Computed values

Crystal & Symmetry & Case & Method & Remark & Result \\
\hline
C$_{10}$H$_{12}$MnN$_{2}$O$_{6}$ (110) & C2/c, #15 & terminated by H (out of NH$_{2}$) over H (out of CH), H (out of OH), C (out of C$_{2}$H), C, H, H, CH (out of C$_{2}$H), O (out of OH), C (out of CH), NH (out of NH$_{2}$) and CO & r2SCAN+rVV10 & - & out-of-plane displacement of outer hydrogen atoms (positive away from the slab centre) 0.02 Å \\
Yb2Cr2C3 & C2/m & (100) surface, ending in half a plane of C over Yb & DFT (r2SCAN) & - & out-of-plane displacement of outer carbon atoms (positive away from the slab centre) -0.20 Å \\
Ca2FeSbO6 & P21/c & (010) surface, ending in 2 O over Ca & r2SCAN+U & - & out-of-plane displacement of outer oxygen atoms (positive away from the slab centre) -0.19 Å \\
Ba$_{2}$GeSe$_{2}$S$_{2}$ (10$\bar{1}$) & P2$_{1}$/m, #11 & terminated by Ba over S & r2SCAN+rVV10 & - & out-of-plane displacement of outer barium atoms (positive away from the slab centre) -0.21 Å \\
Ca$_{8}$In$_{3}$ (100) & P$\bar{1}$, #2 & terminated by Ca over Ca and Ca$_{2}$In$_{2}$ & DFT (r2SCAN) & - & out-of-plane displacement of outer calcium atoms (positive away from the slab centre) -0.20 Å \\
Cs2TcF6 & P-3m1 & (10-10) surface, ending in Cs over F & DFT (r2SCAN) & - & out-of-plane displacement of outer cesium atoms (positive away from the slab centre) -0.16 Å \\
MnF$_{5}$ (021) & Pnma, #62 & terminated by a half layer of F over F, 2 F, Mn, 2 F, a half layer of F and F & r2SCAN+rVV10 & The electron affinity lies outside the usual range, so it may be wrong & out-of-plane displacement of outer fluorine atoms (positive away from the slab centre) -0.66 Å \\
VF$_{5}$ (001) & Pnma, #62 & terminated by F over F and 2 F & r2SCAN+rVV10 & - & out-of-plane displacement of outer fluorine atoms (positive away from the slab centre) -0.02 Å \\
double perovskite Ba$_{2}$NiOsO$_{6}$ (100) & - & terminated by a half layer of Ba$_{2}$O$_{2}$ over NiOsO$_{4}$ & DFT (r2SCAN) & - & out-of-plane displacement of outer oxygen atoms (positive away from the slab centre) -0.02 Å; out-of-plane displacement of outer barium atoms (positive away from the slab centre) -0.23 Å \\
BaCr$_{2}$(P$_{2}$O$_{7}$)$_{2}$ (010) & P$\bar{1}$, #2 & terminated by a half layer of Ba over O & r2SCAN+U & - & out-of-plane displacement of outer barium atoms (positive away from the slab centre) -0.26 Å \\
Ni3Ir2 & R-3m & (10-11) surface, ending in half a plane of Ni over Ni and Ir & DFT (r2SCAN) & - & out-of-plane displacement of outer nickel atoms (positive away from the slab centre) -0.26 Å \\
NiSb2O6 & P42/mnm & (100) surface, ending in 3 O over NiSb2 & r2SCAN+U & - & out-of-plane displacement of outer oxygen atoms (positive away from the slab centre) 0.13 Å \\
BaIr$_{2}$Si$_{9}$ (010) & C2/c, #15 & terminated by a half layer of Si over Ba & DFT (r2SCAN) & - & out-of-plane displacement of outer silicon atoms (positive away from the slab centre) 0.04 Å \\
Ba$_{2}$Nb$_{6}$O$_{15}$(TeO$_{3}$)$_{2}$ (20$\bar{1}$) & C2/m, #12 & terminated by a half layer of O over O & DFT (r2SCAN) & - & out-of-plane displacement of outer oxygen atoms (positive away from the slab centre) 0.30 Å \\
W$_{3}$Mo (011) & P2/m, #10 & terminated by a half layer of Mo over W & DFT (r2SCAN) & - & out-of-plane displacement of outer molybdenum atoms (positive away from the slab centre) -0.20 Å \\
spinel ZnAl$_{2}$S$_{4}$ (111) & - & terminated by a half layer of Al over S & DFT (r2SCAN) & - & out-of-plane displacement of outer aluminum atoms (positive away from the slab centre) -2.01 Å \\
LaPt2In & P63/mmc & (10-10) surface, ending in half a plane of In over LaPt2 & DFT (r2SCAN) & - & out-of-plane displacement of outer indium atoms (positive away from the slab centre) -0.07 Å \\
YSe$_{2}$ (100) & P2$_{1}$/c, #14 & terminated by Se over Y & DFT (r2SCAN) & - & out-of-plane displacement of outer selenium atoms (positive away from the slab centre) 0.10 Å \\
ScZr$_{2}$Ru$_{3}$ (100) & P4/mmm, #123 & terminated by a half layer of Ru over ScZr$_{2}$ & DFT (r2SCAN) & - & out-of-plane displacement of outer ruthenium atoms (positive away from the slab centre) -0.37 Å \\
DySb (110) & Fm$\bar{3}$m, #225 & terminated by a half layer of DySb over DySb & r2SCAN+rVV10 & - & out-of-plane displacement of outer dysprosium atoms (positive away from the slab centre) -0.27 Å; out-of-plane displacement of outer antimony atoms (positive away from the slab centre) 0.07 Å \\
Ta$_{5}$Ni$_{4}$P$_{4}$ (100) & I4/m, #87 & terminated by a half layer of Ta over P & DFT (r2SCAN) & - & out-of-plane displacement of outer tantalum atoms (positive away from the slab centre) -0.20 Å \\
SrIrO$_{4}$ (001) & Pbcm, #57 & terminated by a half layer of IrO over O & DFT (r2SCAN) & - & out-of-plane displacement of outer iridium atoms (positive away from the slab centre) -0.21 Å; out-of-plane displacement of outer oxygen atoms (positive away from the slab centre) -0.36 Å \\
LaP$_{7}$ (011) & P2$_{1}$/c, #14 & terminated by P (out of LaP$_{2}$) over a half layer of P, 2 P, LaP (out of LaP$_{2}$) and 2 P & DFT (r2SCAN) & - & out-of-plane displacement of outer phosphorus atoms (positive away from the slab centre) 0.23 Å \\
Ba$_{2}$SnS$_{4}$ (110) & P2$_{1}$/c, #14 & terminated by Ba over S & r2SCAN+rVV10 & - & out-of-plane displacement of outer barium atoms (positive away from the slab centre) -0.34 Å \\
Pd$_{3}$Ge (130) & Cmcm, #63 & terminated by Ge over Pd & DFT (r2SCAN) & - & out-of-plane displacement of outer germanium atoms (positive away from the slab centre) 0.00 Å \\
BaPt$_{4}$As$_{6}$ (001) & C2/c, #15 & terminated by a half layer of BaPt$_{2}$ over As & DFT (r2SCAN) & - & out-of-plane displacement of outer barium atoms (positive away from the slab centre) -0.30 Å \\
fluorite-type PtAl$_{2}$ (110) & - & terminated by a half layer of PtAl$_{2}$ over PtAl$_{2}$ & DFT (r2SCAN) & - & out-of-plane displacement of outer platinum atoms (positive away from the slab centre) -0.03 Å; out-of-plane displacement of outer aluminum atoms (positive away from the slab centre) -0.15 Å \\
YbCu$_{4}$Cd (100) & F$\bar{4}$3m, #216 & terminated by a half layer of Cd over 2 Cu & DFT (r2SCAN) & - & out-of-plane displacement of outer cadmium atoms (positive away from the slab centre) -0.18 Å \\
Sc2Pd2In & P4/mbm & (100) surface, ending in half a plane of In over Pd & DFT (r2SCAN) & - & out-of-plane displacement of outer indium atoms (positive away from the slab centre) -0.21 Å \\
BiKP₂S₇ & P2₁/c, #14 & (100) face, S termination above S and BiS & r2SCAN+rVV10 & - & out-of-plane displacement of outer sulfur atoms (positive away from the slab centre) 0.03 Å \\
Mg$_{13}$Al$_{14}$ (211) & Im$\bar{3}$m, #229 & terminated by MgAl (out of MgAl$_{3}$) over Al, Mg$_{2}$Al$_{2}$, 2 Al (out of MgAl$_{3}$) and 2 Mg & DFT (r2SCAN) & - & out-of-plane displacement of outer aluminum atoms (positive away from the slab centre) -0.09 Å; out-of-plane displacement of outer magnesium atoms (positive away from the slab centre) 0.12 Å \\
Ag$_{2}$FeF$_{6}$ (001) & C2/m, #12 & terminated by a half layer of Ag over 3 F & DFT (r2SCAN) & - & out-of-plane displacement of outer silver atoms (positive away from the slab centre) -1.15 Å \\